Simulation summary

rhombohedral As2In4NSb [R3m, rhombohedral], In_As^{0} center (site 1 of 2), pure-element reservoirs, 32-atom supercell by r2SCAN+SOC (remark: doubtful: it includes the strain energy of another functional's geometry) -> formation enthalpy 2.0 eV
monoclinic Yb2Au3Sn2 intermetallic [C2/m, monoclinic], Vac_Sn^{0} center (13-fold site), pure-element reservoirs, 42-atom supercell by r²SCAN -> formation enthalpy 1.1 eV
orthorhombic ScHfZr2 intermetallic [Pnma, orthorhombic], (001) surface plane, film thickness 12.8 Å by r2SCAN+SOC -> density of states N(E) averaged over approximately E_F ± 0.2 eV 0.970 states/eV per atom
tetragonal RhAg8 intermetallic [I4/mmm, tetragonal] by PBEsol -> density of states N(E) averaged over approximately E_F ± 0.4 eV 0.459 states/eV per atom
orthorhombic ordered Ba0.75Sr0.25Se0.75Te0.25 [Immm, orthorhombic] by PBEsol (remark: doubtful) -> average electron effective mass 0.37 mₑ
monoclinic ScZr4 intermetallic [C2/m, monoclinic] by HSEsol -> density of states N(E) averaged over approximately E_F ± 0.4 eV 1.155 states/eV per atom
monoclinic SnPt3S8 (tin platinum sulfide) [P2/m, monoclinic], 2D sheet, thickness of 2 layers by r2SCAN+D3(BJ) -> electron affinity χ 4.9 eV
tetragonal Ti4CrPd3 intermetallic [P4/mmm, tetragonal], (110) surface plane, film thickness 6.2 Å by PBEsol -> average nearest-neighbor distance 2.596 Å, height difference between the highest and lowest nuclei in the film 4.319 Å, shortest interatomic distance d_min 2.520 Å
tetragonal PRu2SiSr [I4mm, tetragonal], (100) surface plane, film thickness 4.1 Å by r2SCAN+D3(BJ)-ATM -> work function Φ 3.9 eV
Ca3Mg3In2Ga [P-62m], (10-10) surface, 6.9 Å film by HSE12 -> work function Φ 2.9 eV
trigonal calcium nitride [P-3m1, trigonal], (11-20) surface plane, film thickness 9.6 Å by r2SCAN+rVV10 -> calculated energy gap 0.9 eV [expt.: bulk Ca3N2 (α, anti-bixbyite, Ia-3): band gap = 1.55 eV]
hexagonal ZrO [P-62m], P substituting for O, 1 in 18 by LDA -> density of states N(E) averaged over approximately E_F ± 0.4 eV 0.115 states/eV per atom
trigonal ordered Zr0.5Ti0.5NbN2 [P3m1, trigonal], Ti_Zr^{0} center, 32 atoms per supercell by PBEsol -> density of states N(E) averaged over approximately E_F ± 0.4 eV 0.348 states/eV per atom
orthorhombic BaH4O4P2 [Ccce, orthorhombic], N_O center, substitution level 1/16 by r2SCAN+D3(BJ) -> ΔE_sub 5.3 eV
tetragonal Pd8Zn2Se (palladium zinc selenide) [P4/mmm, tetragonal], Br_Se center, substitution level 1/4 by HSE06 -> density of states N(E) averaged over approximately E_F ± 0.4 eV 0.434 states/eV per atom
monoclinic AlAs2In2Sb [Cm, monoclinic], (010) surface plane, film thickness 8.6 Å by r²SCAN -> surface energy σ 0.5 J m⁻²
triclinic InSnSe3 (indium tin selenide) [P-1, triclinic], Sn_i^{0} center, 30 atoms per supercell by HSE06 (remark: doubtful: the average over energy may be far from the value at the Fermi level itself, and can even change the other way) -> density of states N(E) averaged over approximately E_F ± 0.4 eV 0.147 states/eV per atom
Zr2TiSnS8 [P2/m], N substituting for S (site 2 of 4), 1 in 16 by r2SCAN+D3(BJ)-ATM+SOC (remark: doubtful: it includes the strain energy of another functional's geometry) -> ΔE_sub 2.0 eV
trigonal Sc2Zn2O5 (scandium zinc oxide) [P-3m1, trigonal], (10-10) surface plane, film thickness 11.0 Å by HSE06 -> surface energy σ 1.1 J m⁻²
Ta7Cr6 intermetallic, thin film exposing the (10-11) face, with a thickness of about 8 Å by HSE06 -> calculated energy gap 0.0 eV
monoclinic Sr2Mg2GaSn intermetallic [P2_1/m, monoclinic] by PBEsol -> calculated energy gap 0.0 eV
tetragonal RuRh2Pd intermetallic [P4/mmm, tetragonal], (110) surface plane, film thickness 7.6 Å by r²SCAN -> density of states N(E) averaged over approximately E_F ± 0.2 eV 1.273 states/eV per atom
monoclinic Mg2IrZn2 intermetallic [C2/c, monoclinic] by MS-B86bl -> density of states N(E) averaged over approximately E_F ± 0.4 eV 0.338 states/eV per atom
tetragonal LaNbOP [P4/nmm, tetragonal], (100) surface plane, film thickness 6.0 Å by HSE06 -> work function Φ 3.2 eV
tetragonal AlIn2PSb2 [I-4m2, tetragonal] by r2SCAN+D4 -> directionally averaged hole effective mass (harmonic mean) 0.131 mₑ
trigonal C2HfNTi2 [P3m1, trigonal], (11-20) surface plane, film thickness 4.7 Å by HSE06 -> work function Φ 3.7 eV
RuPt2Al4 [R-3m], (0001) surface, 13.7 Å film by PBEsol+DMFT -> long-time d-shell moment in the paramagnet (maximum over sites) 0.057 μ_B, largest unscreened (instantaneous) d-shell local moment 1.355 μ_B, mass enhancement factor 1.042
monoclinic Ti3VMoC5 (titanium vanadium molybdenum carbide) [Cm, monoclinic] by r²SCAN -> density of states N(E) averaged over approximately E_F ± 0.4 eV 0.344 states/eV per atom, VRH shear modulus G 214.1 GPa, polycrystalline Young's modulus (Hill) 516.7 GPa, mixing energy relative to Ti3V2C5 and Ti3Mo2C5 in the C2/m structure -2.862 meV per atom, Poisson's ratio ν_H in the Hill approximation 0.207, longitudinal sound speed in the polycrystalline material 9.912 km s⁻¹
VSiGe [P3212] by OFR2 (remark: doubtful: it includes the strain energy of another functional's geometry) -> mixing energy relative to VSi2 and VGe2 in the P6222 structure 32.96 meV per atom
monoclinic MnCoPd2Ni6 intermetallic [C2, monoclinic] by r²SCAN -> calculated energy gap 0.0 eV
MgPd7As2Te2 [I4/mmm], Si substituting for As, 1 in 4 by optB88-vdW -> density of states N(E) averaged over approximately E_F ± 0.4 eV 0.417 states/eV per atom
monoclinic Ag2PbBr4 (silver lead bromide) [C2/m, monoclinic], (110) surface plane, film thickness 12.7 Å by MS2 -> electron affinity χ 3.6 eV